orthorhombic Sc5Ir4Ga(131) slab [Cmmm, orthorhombic] by DFT (r2SCAN) -> E_surf 1.84 J m-2